Calculated properties

With PET-OMat-S (machine-learned potential), we obtain for VMnRuCo (F-43m) a lowest optical phonon at the zone centre (negative if imaginary) of 200.7 cm⁻¹.